First-principles data

Compound	Symmetry	Case	Theory	Remark	Result
YbNiC2	Amm2	-	r²SCAN	4f moments left out	DOS within ~0.2 eV of EF 0.093 states/eV per atom; max. atomic spin moment ms 0.000 μB
WMoPd4	P4/mmm	(101) facet, slab thickness = 10.6 Å	r2SCAN-L	-	DOS within ~0.2 eV of EF 0.769 states/eV per atom
SrAu2In	P63/mmc	(10-10) facet, slab thickness = 8.3 Å	HSE06	-	DOS within ~0.2 eV of EF 0.546 states/eV per atom
WMoIrAg	Pmma	-	HSE06	-	DOS within ~0.2 eV of EF 0.459 states/eV per atom